{"compound": "tetragonal ordered Mg0.5Zn0.5Se", "space_group": "P-4m2", "system": "boron dopant on a magnesium site (B_Mg), ordered alloy", "method": "HSE06", "closest boron–selenium distance, charge state +1 [Å]": 2.12, "off-centre displacement of the B atom at charge +1 [Å]": 0.01}